r²SCAN+rVV10 run on K3TaPo3Se (R3m) finished: distance to the next valence band = 0.38 eV
r2SCAN meta-GGA run on CuGaAl2 (Cmcm) finished: mean Bader charge (Cu) = -2.08 e, mean Bader charge (Ga) = 0.03 e, mean Bader charge (Al) = 1.03 e
r²SCAN+U run on Ca2ZrWO6 (P21/c) finished: mean Bader basin volume (Ca) = 11.7 Å³, mean Bader basin volume (Zr) = 9.9 Å³, mean Bader basin volume (W) = 11.0 Å³, mean Bader basin volume (O) = 13.5 Å³
r²SCAN+rVV10 run on C10H8CaCuO11 (C2/c) finished: density = 2.08 g/cm³